Computed values

DFT-r2SCAN run on Ti2Ge3 (Cmce) finished: permittivity at 633 nm (ε1) = 1.2, permittivity at 633 nm (ε2) = 24
DFT-r2SCAN run on CuCrHfS4 (Imma) finished: elastic constant (C44) = 43.9 GPa, elastic constant (C55) = 50.0 GPa, elastic constant (C66) = 34.0 GPa
DFT-r2SCAN run on trigonal Ti3N2 (P-3m1) finished: volume = 11.3 Å³ per atom
DFT-r2SCAN run on triclinic PdSn(BO3)2 (P-1) finished: mean electron effective mass = 2.40 electron masses
r2SCAN+rVV10 run on monoclinic K2NaTlBr4 (P2/m) finished: field gradient Vzz (Na) = 0.115 ×10²¹ V/m², field gradient's asymmetry (Na) = 0.02, quadrupole coupling size (Na) = 0.289 MHz, highest NQR line (Na) = 0.144 MHz, field gradient Vzz (Tl) = -2.81 ×10²¹ V/m², field gradient's asymmetry (Tl) = 0.46
DFT-r2SCAN run on orthorhombic PdGe4 (Ccce) finished: resistivity times mean free path along worst axis = 26.3 ×10⁻¹⁶ Ω m²
DFT-r2SCAN run on orthorhombic LaRuIn2 (Cmcm) finished: states at the Fermi level per eV per atom of its element (La 5d) = 0.31, states at the Fermi level per eV per atom of its element (La 4f) = 0.063, states at the Fermi level per eV per atom of its element (Ru 4d) = 0.57, states at the Fermi level per eV per atom of its element (In 5s) = 0.037, states at the Fermi level per eV per atom of its element (In 5p) = 0.25
DFT-r2SCAN run on Cu3PS4 (I-42m) finished: bulk over shear modulus = 2.37, longitudinal sound speed = 5.72 km/s, transverse sound speed = 2.98 km/s, mean sound speed = 3.33 km/s, Debye temperature = 384 K, minimum lattice thermal conductivity = 0.98 W/(m K)
r2SCAN shifted to the HSE06 gap run on orthorhombic AgAlSnS4 (Imma) finished: refractive index at 589 nm (along a) = 2.75, refractive index at 589 nm (along b) = 2.88, refractive index at 589 nm (along c) = 2.83
r2SCAN+rVV10 run on monoclinic PbInSe2Br (P21/m) finished: electrons per atom (filled shells, Pb 6s) = 1.9, band centre from the valence band top (filled shells, Pb 6s) = -7.03 eV, electrons per atom (filled shells, Pb 6p) = 1.6, electrons per atom (filled shells, In 5s) = 1.0, band centre from the valence band top (filled shells, In 5s) = -5.87 eV, electrons per atom (filled shells, In 5p) = 1.5
DFT-r2SCAN run on VCo5Ir6 (Immm) finished: formation energy = -0.09 eV per atom
r2SCAN shifted to the HSE06 gap run on monoclinic Cd2Si(P2O7)2 (C2/c) finished: refractive index at long wavelengths = 1.60, electronic permittivity = 2.57, refractive index at 589 nm = 1.61, birefringence at long wavelengths = 0.025, birefringence at 589 nm = 0.026, Abbe number = 76
DFT-r2SCAN run on orthorhombic V2Mn3Si (Cmmm) finished: net magnetic moment = 0.81 μB per atom
DFT-r2SCAN run on olivine Fe2SiS4 finished: net magnetic moment = 0.00 μB per atom
r2SCAN + SOC run on TlScSe2 (R-3m) finished: valence spin splitting = 0.00 meV, valence spin splitting coefficient α = 0.00 eV Å, conduction spin splitting = 0.00 meV, conduction spin splitting coefficient α = 0.00 eV Å
r2SCAN+rVV10 shifted to the HSE06 gap run on monoclinic C13H10FNO4S (Pc) finished: refractive index at 589 nm (at 21° from c) = 1.68, refractive index at 589 nm (along b) = 1.83, refractive index at 589 nm (at 20° from a) = 2.07
r2SCAN+rVV10 run on triclinic C22H30MgN4O12 (P-1) finished: nearest neighbours (H–O) = 0.98 Å, nearest neighbours (N–H) = 1.02 Å, nearest neighbours (H–C) = 1.08 Å, nearest neighbours (C–O) = 1.23 Å, nearest neighbours (C–C) = 1.39 Å, nearest neighbours (Mg–O) = 2.05 Å
DFT-r2SCAN run on Sc3IrGe3 (Pnma) finished: mean Bader basin volume (Sc) = 11.7 Å³, mean Bader basin volume (Ir) = 25.1 Å³, mean Bader basin volume (Ge) = 21.9 Å³
DFT-r2SCAN run on SrMg2PtSi (I4mm) finished: volume = 22.1 Å³ per atom
DFT-r2SCAN run on hexagonal Sr2Cu6P3 (P-62m) finished: nearest neighbours (Cu–P) = 2.29 Å, nearest neighbours (Sr–Cu) = 3.12 Å
r2SCAN shifted to the HSE06 gap run on monoclinic TlPHS3 (C2/m) finished: refractive index at long wavelengths = 2.37, electronic permittivity = 5.63, refractive index at 589 nm = 2.49, birefringence at long wavelengths = 0.199, birefringence at 589 nm = 0.245, Abbe number = 15
r2SCAN+rVV10 run on MgGa2Br2Cl6 (P-3) finished: energy above hull = 39 meV/atom, cohesive energy = 3.17 eV/atom, density = 2.57 g/cm³
DFT-r2SCAN run on tetragonal Mn3FeNi12 (P4/mmm) finished: net magnetic moment = 1.37 μB per atom
DFT-r2SCAN run on Ce4PuS10 (I4/m) finished: nearest neighbours (Pu–S) = 2.81 Å, nearest neighbours (Ce–S) = 2.83 Å
r2SCAN+rVV10 run on triclinic C13H21BrMgO (P-1) finished: electron density of states mass = 5.5 m_e, effective density of conduction states at 300 K = 3.2e+20 per cm³, distance to the next conduction band = 0.01 eV, hole mass = 11 m_e, hole density of states mass = 12 m_e, effective density of valence states at 300 K = 1e+21 per cm³
DFT-r2SCAN run on La2NiPd3Al4 (P-4m2) finished: density = 6.58 g/cm³
DFT-r2SCAN run on tetragonal ordered MgGa0.5Al0.5 (P4/mmm) finished: electrons per atom (filled shells, Ga 4s) = 1.4, band centre from the Fermi level (filled shells, Ga 4s) = -6.14 eV, electrons per atom (filled shells, Ga 4p) = 2.9, band centre from the Fermi level (filled shells, Ga 4p) = -3.05 eV, electrons per atom (filled shells, Al 3p) = 2.7, band centre from the Fermi level (filled shells, Al 3p) = -3.23 eV
DFT-r2SCAN run on orthorhombic Y6Cu5 (Immm) finished: states at the Fermi level = 0.68 per eV per atom
DFT-r2SCAN run on tetragonal Ni6SnSb (P4/mmm) finished: nearest neighbours (Ni–Ni) = 2.60 Å, nearest neighbours (Ni–Sb) = 2.60 Å, nearest neighbours (Ni–Sn) = 2.61 Å
DFT-r2SCAN run on L21 Ir2MnGa finished: largest spin moment within a sphere = 3.78 μB
DFT-r2SCAN run on cubic HfVMn2 (Fm-3m) finished: formation energy = -0.04 eV per atom
DFT-r2SCAN run on tetragonal spinel LiZnNbO4 finished: electrons per atom (filled shells, Zn 3d) = 9.9, band centre from the valence band top (filled shells, Zn 3d) = -4.07 eV, electrons per atom (filled shells, Nb 4d) = 2.5, band centre from the valence band top (filled shells, Nb 4d) = -3.50 eV, electrons per atom (filled shells, O 2p) = 5.0, band centre from the valence band top (filled shells, O 2p) = -2.19 eV